Simulation summary

Ga4SiSb2Te (space group I-42m, tetragonal) was studied in HSE06+D3, where its formation energy per atom equals -0.17 eV per atom.

Within DFT (r2SCAN), Tc2Si (space group I4/mmm, tetragonal) is found to have a formation energy per atom of -0.42 eV per atom.

Ca2Cd3Se4S (space group I-4m2) was studied in hybrid DFT (HSE06), where its formation energy per atom equals -1.24 eV per atom.

CaZnBi2 (space group I4/mmm, tetragonal) was studied in DFT (r2SCAN), where its formation energy per atom equals -0.45 eV per atom.

Pt5ZnAl2 (space group Cmmm) was studied in DFT (r2SCAN), where its formation energy per atom equals -0.84 eV per atom.

Within DFT (r2SCAN), L10 PdZn (space group P4/mmm) is found to have a formation energy per atom of -0.59 eV per atom.

scheelite-type EuMoO4 was studied in r2SCAN+U+rVV10, where its formation energy per atom equals -2.68 eV per atom.

Within DFT (r2SCAN), Ni6Si2B (space group P-62m, hexagonal) is found to have a formation energy per atom of -0.47 eV per atom.